WC predicts that CaNiRuSi$_2$ (I$\bar{4}$m2) (remark: doubtful: it includes the strain energy of another functional's geometry) has a ΔH$_f$ of -0.71 eV per atom. PBEsol predicts that NaBeP (P-6m2) (remark: without LO-TO splitting) has a highest Γ-point phonon frequency of 662 cm^-1.